formula & space group & theory & result \\
\hline
gallium aluminum indium oxide GaAl₂InO₆ & R3 & vdW-DF-cx & heat of formation -2.5 eV/atom \\
ZrSi₂N₄ & I-42d & LAK & computed band gap 3.4 eV \\
cesium strontium lead chloride Cs₃SrPb₂Cl₉ & P-3m1 & r2SCAN & cell volume per atom 37 Å³ per atom \\
barium strontium chloride BaSr₂Cl₆ & P-6 & PBE+D4 & heat of formation -2.7 eV/atom \\